We ran r2SCAN+rVV10 on the (02-21) surface of YScO2 (R-3m) and found that its work function Φ is 2.85 eV.
When 9R-barium ruthenate (R$\bar{3}$m) is calculated with r²SCAN, the shear modulus is 45 GPa and the Young modulus is 120 GPa.
When monoclinic Ba$_2$SrB$_2$O$_6$ (C2/m) (site: Ba) is calculated with r2SCAN+U ΔSCF, scaled to measurement, the predicted lowest 4f → 5d excitation energy of Eu²⁺ is 2.68 eV.
When tetragonal ordered Mg$_{0.5}$Hg$_{0.25}$Cd$_{0.25}$S (P$\bar{4}$m2) is calculated with r2SCAN+rVV10, the mean atomic volume is 23.8 Å³/atom.
We ran optB86b-vdW on trigonal SnBi$_4$Te$_7$ (P$\bar{3}$m1) and found that its mean atomic volume is 34.2 Å³/atom.
We ran r²SCAN on AlB2-type hafnium diboride (P6/mmm) and found that its Wulff shape elongation is 1, its degree of flatness of the equilibrium particle shape is 1.02, its area-averaged γ of the equilibrium crystal shape (ECS) is 3.177 J/m2, its formation energy of a 5-nanometer particle is -0.819 eV/atom and its sphericity of the equilibrium crystal shape is 0.94.
We ran evGW0 on tetragonal In$_3$Ru (P4$_2$/mnm) and found that its computed energy gap is 0.51 eV.
When tetragonal Au$_2$SrO$_4$ (I4$_1$/a) is calculated with QSGW with the vertex, the vertex-corrected QSGW band gap is 3.79 eV and the minimum direct band gap from QSGW with vertex corrections is 3.83 eV.
When the (011) surface of Y3TaO7 (C2221) is calculated with r2SCAN+rVV10, the semilocal electron affinity χ = E$_{vac}$ − E$_C$ is 2.45 eV and the E$_{vac}$ − E$_{VBM}$ (semilocal DFT) is 6.53 eV.
We ran r2SCAN+rVV10 on ZnAlAsSe (Pmn21) and found that its mean atomic volume is 22.6 Å³/atom.
When O3-Ni$_2$Na$_3$SbO$_6$ is calculated with r2SCAN+U, the magnetic moment is 0.00 μB/atom.
We ran r²SCAN on tetragonal ordered BeSn$_{0.875}$Si$_{0.125}$As$_2$(101) (I$\bar{4}$) (remark: may be polar) and found that its E$_{surf}$ is 0.92 J/m2.